[GGA-PBEsol] YPt3B (No. 221): electronic density of states near the Fermi level (within about 0.2 eV) = 0.589 states/eV per atom
[GGA-PBEsol] Si4Ge3C (No. 215): electronic density of states near the Fermi level (within about 0.2 eV) = 0.064 states/eV per atom
[GGA-PBEsol] Li3Mg3Ag2 (No. 38), (001) plane strained biaxially by -1%: electronic density of states near the Fermi level (within about 0.2 eV) = 0.341 states/eV per atom, strain energy per atom = 1.029 meV per atom, mean in-plane stress (negative in compression) = -0.752 GPa
[r²SCAN] ilmenite silver bismuthate, under uniaxial strain of +2.4% in the [0001] direction: electronic density of states near the Fermi level (within about 0.2 eV) = 0.590 states/eV per atom, strain energy per atom = 1.279 meV per atom, uniaxial tensile stress (negative in compression) = 1.246 GPa
[r2SCAN+rVV10] ordered BaHf0.5Ti0.5Se3 (No. 164), under uniaxial strain of +3% in the [0001] direction: electronic density of states near the Fermi level (within about 0.2 eV) = 0.164 states/eV per atom
[DFT-LDA] ordered EuGa0.5Al1.5 (No. 166) (remark: doubtful): electronic density of states near the Fermi level (within about 0.2 eV) = 1.030 states/eV per atom, degree of spin polarisation around E_F = 57.30 %
[r²SCAN] Ti2CN (No. 123), under uniaxial strain of +1.6% in the [100] direction: electronic density of states near the Fermi level (within about 0.2 eV) = 0.307 states/eV per atom, mean magnitude of the group velocity on the Fermi surface = 6.234 10⁵ m/s, strain energy per atom = 3.780 meV per atom, uniaxial tensile stress (negative in compression) = 7.872 GPa
[TPSS] Ge2SbGaTe5 (No. 156), (0001) plane strained biaxially by +2% (remark: doubtful): electronic density of states near the Fermi level (within about 0.2 eV) = 0.210 states/eV per atom
[r²SCAN] ordered W0.875Mo0.125 (No. 12): electronic density of states near the Fermi level (within about 0.2 eV) = 0.423 states/eV per atom
[GGA-PBE] Cd2AsI (P-6m2), at 2 GPa: electronic density of states near the Fermi level (within about 0.2 eV) = 0.229 states/eV per atom, mean magnitude of the group velocity on the Fermi surface = 4.989 10⁵ m/s
[DFT-LDA] Co2NiIn (No. 139): electronic density of states near the Fermi level (within about 0.2 eV) = 1.339 states/eV per atom, mean magnitude of the group velocity on the Fermi surface = 2.201 10⁵ m/s, degree of spin polarisation around E_F = -73.22 %, maximum local spin moment = 1.340 μ_B
[DFT-LDA] rutile molybdenum dioxide (No. 136), under 5 GPa pressure, initially in the rutile phase: electronic density of states near the Fermi level (within about 0.2 eV) = 1.005 states/eV per atom, degree of spin polarisation around E_F = 29.66 %, maximum local spin moment = 1.107 μ_B